Computed values

Compound  Space group  Theory  Remark  Energy of mixing from Fr2KLaI6 and Cs2KLaI6 in the Fm-3m structure [meV/atom]
cubic FrCsKLaI6  #216  rev-vdW-DF2  doubtful: the cell and its end members may not have kept one structure  0.033